Simulation summary

## NaH2I (No. 11), Ca-for-Na substitution, 25% Ca-doped
r2SCAN+rVV10 results
cell spin magnetic moment: 0.998 Bohr magnetons
largest local magnetic moment (spin contribution): 0.269 Bohr magnetons

## YGaI4 (No. 12)
hybrid DFT (HSE06) results
calculated E_g^dir: 1.864 eV
hole effective mass (harmonic mean over directions): 0.503 m_0

## CuIn2AsS2 (100) surface (No. 119), 10.2 Å thick layer
hybrid DFT (HSE06) results
calculated E_g^dir: 0.241 eV

## La2Ag4InGa3 (P-4m2), neutral La vacancy, 30-atom cell, from the pure elements
DFT (r2SCAN) results
E_f: 3.85 eV

## NpSb (001) surface (No. 225), 15.3 Å thick layer
DFT (PBEsol) results
density of states within about 0.2 eV of the Fermi energy: 4.237 states/eV per atom
spin polarisation near the Fermi level: 96.28 %
largest local magnetic moment (spin contribution): 3.645 Bohr magnetons

## SrLaAuIn (No. 216), Ba-for-La substitution, 1/8 substitution
DFT (r2SCAN) results
density of states within about 0.4 eV of the Fermi energy: 0.643 states/eV per atom

## TaW2Mo (P4mm), neutral Mo vacancy, 32-atom cell
DFT (PBEsol) results
density of states within about 0.4 eV of the Fermi energy: 0.562 states/eV per atom

## NdTlSe2 (R-3m), (11-20) surface, 4.2 Å film
DFT (PBEsol) results
remark: not the ground state
EA: 4.41 eV

## HfZr6N7 (No. 12), neutral N-site vacancy (site 2 of 4), 28-atom cell, μ_i = μ_i(pure element)
DFT (PBEsol) results
E_f: 3.43 eV

## CdHg4Se4Te (I-4m2), (100) surface, 4.4 Å film
vdW-DF-cx results
remark: doubtful: it includes the strain energy of another functional's geometry
surface energy γ: 0.26 J/m2

## BaRhCu2 (11-20) surface (No. 166), 4.3 Å thick layer
DFT (r2SCAN) results
surface energy γ: 1.12 J/m2

## KCl2 (010) surface (No. 12), 8.6 Å thick layer
PET-OMat-S (machine-learned potential) results
surface energy γ: 0.25 J/m2

## Y2SiSe (11-20) surface (No. 166), 12.1 Å thick layer
mBEEF results
density of states within about 0.2 eV of the Fermi energy: 0.261 states/eV per atom

## Pb2CdS3 (100) surface (No. 44), 8.4 Å thick layer
hybrid DFT (HSE06) results
calculated energy gap: 1.94 eV

## Ba2ZnNSb (No. 11)
optB88-vdW results
remark: doubtful: it includes the strain energy of another functional's geometry
E_form: -0.86 eV/atom

## TiAl2 (No. 141), Mg-for-Al substitution (next to 8 Al and 4 Ti), 1/16 substitution
DFT (r2SCAN) results
unit cell dimension a: 3.965 Å
c lattice constant: 24.28 Å
⟨d_NN⟩ (dopant site, 12-fold coordination): 2.835 Å
relative change in volume per atom: 1.280 %

## CrB-type SrGe (001) surface, 14.5 Å thick layer
r2SCAN+SOC results
surface energy γ: 0.58 J/m2

## HgSbP (No. 156)
DFT (PBEsol) results
E_form: 0.08 eV/atom

## Mg5Au3 (No. 140), Zn-for-Au substitution (next to 10 Mg), 8.33% Zn-doped
DFT (r2SCAN) results
density of states within about 0.4 eV of the Fermi energy: 0.250 states/eV per atom

## CrSnO4 (No. 119)
DFT (PBEsol) results
net magnetization: 0.33 μB/atom

## BaPd2Au4 (I4/mmm)
DFT (r2SCAN) results
density of states within about 0.2 eV of the Fermi energy: 0.341 states/eV per atom

## In3Al3N2As4 (P3m1), S substituting for As (site 3 of 4), 1 in 12
DFT (LDA) results
density of states within about 0.4 eV of the Fermi energy: 0.093 states/eV per atom

## ordered PdTeSe0.5S0.5 (No. 156)
rVV10 results
density of states within about 0.2 eV of the Fermi energy: 0.433 states/eV per atom
G_VRH: 19.70 GPa
polycrystalline Young's modulus (Hill): 53.52 GPa
C11: 115.5 GPa
C12: 52.35 GPa
C13: 43.93 GPa

## Ba3GeO (100) surface (No. 62), 15.1 Å thick layer
MACE-MPA-0 (machine-learned potential) results
surface energy γ: 0.30 J/m2